Ni(VO)₂(PO₄)₂ (010) surface (space group P2₁/c, monoclinic), terminated by half a layer of O, with V beneath, from the bulk band edges
functional: DFT-HSE06
ionisation energy: 7.23 eV

RhTe6Br3 (space group R-3c), (10-10) surface, ending in Br over Te, Te, Te and RhBr, from the bulk band edges
functional: DFT-HSE06
ionisation energy: 6.35 eV

C14H16CdN2O6S (space group C2/c), (001) surface, ending in H over 2 O, from the bulk band edges
functional: r²SCAN+rVV10
ionisation energy: 6.11 eV

MgS (011̄2) surface (space group R3m, rhombohedral), terminated by half a layer of S, with Mg, S and Mg beneath, from the bulk band edges
functional: DFT-HSE06
ionisation energy: 7.13 eV

TeSO₅ (001) surface (space group P1̄, triclinic), terminated by O (out of SO), with O, O, S (out of SO) and O beneath, from the bulk band edges
functional: r²SCAN+rVV10
ionisation energy: 8.95 eV

Li₂CdSiO₄ (120) surface (space group Pmn2₁, orthorhombic), Li-terminated, with CdO, O and LiO₂ beneath, from the bulk band edges
functional: DFT-r2SCAN
ionisation energy: 6.04 eV

C6H12Ga4O18P6 (space group P-1), (10-1) surface, ending in half a plane of O over half a plane of H, half a plane of H, half a plane of O and CO, from the bulk band edges
functional: DFT-HSE06
ionisation energy: 9.76 eV

MgNb₂S₄ (130) surface (space group Pnnm, orthorhombic), S-terminated, with S and 2 Nb beneath, from the bulk band edges
functional: DFT-r2SCAN
ionisation energy: 4.65 eV